Calculations on a free-standing (-111) film of 6 cation layers cut from monoclinic (P21/c) HfO2 (with 2 H2O taken up on each face, doped with 2 Gd for Hf and 1 O vacancy per 44 Å² cell, dopants in the second cation layer) with PBEsol on r2SCAN+rVV10 geometries (remark: the same calculation in r2SCAN+rVV10 missed its lab check) yield a dopant segregation energy ΔE_seg from the slab centre (negative when favoured) of -0.280 eV per Gd.